Formula  Symmetry  Functional  Energy of mixing from Sn3N4 and Ge3N4 in the I-43d structure [meV/atom]
SnGe$_2$N$_4$  I$\bar{4}$2d, #122  DFT (PBE)  11.93